* cleavage of the Si-N bond in Si(NHSiH3)(OH)2-NHSiH3 (Si3N4 cluster model) by aqueous F⁻ in the presence of NH4⁺, associative reaction path, 1 M etchant as a preformed complex, 3 added explicit waters: r²SCAN-D4/SMD//B3LYP-D4 (remark: this method missed its lab check) relative Gibbs energy of the pre-reactive complex (25 °C, separated reactants as zero) 11.5 kJ mol⁻¹, first transition-state free energy referenced to the reactants at infinite separation (silicon–fluorine bond formation, 25 °C) 40.4 kJ mol⁻¹, Gibbs free energy of the first intermediate (adduct) relative to the separated reactants at 25 °C 23.8 kJ mol⁻¹, G(TS2) − G(separated reactants) for H transfer at 25 °C 31.5 kJ mol⁻¹, ΔG of the second intermediate vs. separated reactants (adduct, 25 °C) 17.5 kJ mol⁻¹, ΔG(TS3, Si–N cleavage) vs. separated reactants at 25 °C 20.8 kJ mol⁻¹
* OH⁻ attack on the Si-Si bond of SiF3-SiH2CH3 in aqueous solution (carbon-doped silicon cluster model), plus 3 explicit H2O, etchant conc. 1 M, proceeding associatively: r²SCAN-D4/SMD//B3LYP-D4 (remark: this method missed its lab check) ΔG‡(25 °C, largest rise from reactants or any earlier minimum) 90.0 kJ mol⁻¹, log10 of the per-bond transition state theory rate in s⁻¹ at 25 °C in 1 M etchant -3.0
* Si(100)-(2×1):Br with Br–Si–Si–Br dimers, C atom (in CH3; bonded to 3 H, and to Si of the surface) of reacted AlMe2Cl (split into CH3AlBrCl (with Br from the slab, with no bond to the surface) and CH3 (on Si)), coverage 0.85 × 10¹⁴ cm⁻²: r²SCAN+rVV10 (remark: other products may be lower) d_C-H 1.09 Å, r(C_ads–Si_surf) 1.87 Å, height z (z = 0 at the top heavy atom of the adsorbate-free surface) -0.2 Å
* CoSi2 (Fm-3m), Fe migration by the vacancy mechanism, on Co's site, paired with a vacancy of Co: optB86b-vdW on r²SCAN geometries (remark: not checked against measurements; an upper bound; a lower path may be missing; activation energies built on it missed their lab check) 3D migration barrier 2.27 eV, energy of the highest solute–vacancy exchange transition state above the lowest-energy solute–vacancy pair 2.06 eV
* gallium nitride, complex of an indium dopant on a gallium site and a hydrogen interstitial defect, charge -1, atom: In with 1 H at 1.93 Å and 4 N at 2.14 to 2.15 Å, part of the defect: PBEsol ΔSCF on r²SCAN geometries (remark: such values missed their lab check, which had only other elements) In 3d core-level shift with respect to In_Ga in the 0 charge state -0.77 eV
* WN (Pm-3m), Cl trapped at a vacancy of N, Cl next to 4 W and 8 N: r2SCAN meta-GGA (remark: not checked against measurements; the lowest interstitial has a host atom off its site, which may take a high barrier to reach; in the undisturbed crystal it would dissolve less, bind to vacancies much more strongly and perhaps move faster) interstitial Cl–vacancy binding energy without zero-point correction (positive = attractive) 3.10 eV, interstitial Cl–vacancy binding energy including zero-point energy (positive = attractive) 3.10 eV
* the reaction MoF6(g) + 14 SiHCl3(g) → MoSi2(s) + 21/2 SiCl4(g) + 3/2 SiF4(g) + 7 H2(g): RPBE//rev-vdW-DF2 (remark: this method missed its lab check, putting depositions too far uphill) electronic energy change of the reaction, ΔE -6.11 eV, Gibbs reaction energy at 200 °C, all gases at 1 bar each -7.35 eV, Gibbs reaction energy at 300 °C, all gases at 1 bar each -7.55 eV, Gibbs reaction energy at 400 °C, all gases at 1 bar each -7.76 eV
* α-alumina (R-3c), fluorine dopant on an oxygen site, N↑ − N↓ equivalent to 1 μB at q = 0 and 0 μB at q = -1: DD-r²SCAN (remark: one charge is never the lowest (negative U); it has rearranged away from the named sites; such values missed their lab check) Franck–Condon relaxation energy in charge state 0 after a vertical transition from charge state -1 2.83 eV, Franck–Condon relaxation energy in charge state -1 after a vertical transition from charge state 0 2.05 eV
* monoclinic HfO2 (P21/c), S on O's site next to Sn on Hf's site, charge +1, spin 1/2, on the O site with 3 Hf at a mean 2.08 Å, about C1 symmetry, nucleus: S with 1 Sn at 2.33 Å, 2 O at 2.37 to 2.61 Å and 3 Hf at 2.48 to 2.88 Å, part of the defect and with the most spin: HSE06 hybrid DFT (remark: this charge is never the stable one; the isotropic part lacks core polarization) ³³S A-tensor eigenvalue with the smallest absolute value -21.9 MHz, intermediate-magnitude principal value of the ³³S hyperfine tensor -23.4 MHz, sulfur-33 hyperfine interaction principal value of greatest magnitude 131 MHz
* amorphous Ga2O3 (a-Ga2O3), O atom (bonded to 3 Ga; 3.09 Å from the defect) at interstitial H (charge -1; as a hydroxyl; nearest metals Ga at 2.4 Å, Ga at 2.4 Å, Ga at 2.5 Å, Ga at 3.0 Å and Ga at 3.2 Å): LAK on r²SCAN geometries (remark: such values missed their lab check; a learned potential made the glass; metals trap two of the electrons) C_Q(¹⁷O) 3.70 MHz
* O_i point defect near the interface of a-ZrO2 on a-Al2O3, a-Al2O3, 0.2 Å from interface 2, neighbours 1 Al + 1 O + 2 Zr at q = 0, 1 Al + 2 Zr at q = -2: HSE06 hybrid DFT (remark: one site in one model; not converged with the cell's size; this method missed its lab check) E(0/-2) − E_V, with E_V of amorphous ZrO2 2.09 eV, (0/-2) charge transition level below the CBM of amorphous ZrO2 2.97 eV, E(0/-2) − E_V, with E_V of amorphous Al2O3 1.70 eV, (0/-2) charge transition level below the CBM of amorphous Al2O3 3.74 eV
* intermediate 1 in the scission of the Si-Ge bond of SiGe (cluster model SiH2(GeH3)-GeH3) by the OH⁻ anion in an aqueous medium, 6 further explicit waters, etchant at 1 mol/L, associative path; at this point: adduct: B3LYP-D4/C-PCM Si(central)–Ge(leaving) bond length 2.383 Å, Si–O bond distance (new bond) 1.737 Å, angle between the newly formed bond and the leaving-group bond 103 °
* gaseous InI3, name: indium triiodide: G0W0@ωB97X-D3(BJ)//ωB97X-D3(BJ) (remark: not checked against measurements) electron binding energy of occupied level 8, numbered downward from the highest with degenerate levels taken together 21.5 eV, electron binding energy of occupied level 9, numbered downward from the highest with degenerate levels taken together 26.0 eV
* a-InGaZnO4 model prepared by cooling at 3 K/ps, O atom (bonded to 2 In and 1 Ga at 1.81 to 2.20 Å), melt-quench model no. 6, without defects: HSE06 on r²SCAN geometries (remark: such values missed their lab check; a learned potential made the glass) C_Q(¹⁷O) 5.74 MHz
* sublimation In2(C4H11OSi)2(CH2SiMe3)4(s) → In2(C4H11OSi)2(CH2SiMe3)4(g) (C4H11OSi has SMILES C[Si](C)(C)C[O-], CH2SiMe3 has SMILES C[Si](C)(C)[CH2-]), molecular solid, space group: P-1, formula units per primitive cell: 2, packing: hypothetical, from the Ga analog: rev-vdW-DF2 (remark: this method missed its lab check on differences between like compounds; probably too high, as the crystal has no thermal expansion or disorder; a very soft mode may overstate the entropy and pressure) molar sublimation entropy Δ_subS_m(298 K, 1 bar) 311 J/(mol K)
* reaction ZrCpCl* → ZrCl* + (Cp)* on Al-terminated D023-ZrAl3(110): harmonic transition-state theory on RPBE//rev-vdW-DF2 (remark: a much lower path may exist; DFT didn't follow the whole path) log10(k_1/s⁻¹), forward step, T = 200 °C -2.5, log10(k_1/s⁻¹), forward step, T = 300 °C 0.4, log10(k_1/s⁻¹), forward step, T = 400 °C 2.3, log10 of the backward rate constant in site⁻¹ s⁻¹ at 300 °C and unit coverages 7.5